DFT results

[r²SCAN] TbCuGe [P63/mmc], no spin: incompressibility = 98 GPa
[r²SCAN] TlBa2O3F [P4/nmm]: formation enthalpy = -2.41 eV per atom